Simulation summary

Within r2SCANh, Sr$_{7}$Pb$_{2}$Ta$_{2}$N$_{6}$ in #5 is found to have a theoretical lowest direct bandgap of 0.95 eV, a theoretical SOC-corrected band gap of 0.76 eV, a ρ of 6.09 g/cc and an E$_{hull}$ (compound itself excluded from the hull) of 51 meV atom⁻¹. Sr$_{2}$CoSi$_{2}$O$_{7}$ in #113 was studied in HSE, where its theoretical lowest direct bandgap equals 4.58 eV, its ρ equals 3.99 g/cc and its E$_{hull}$ (compound itself excluded from the hull) equals -16 meV atom⁻¹.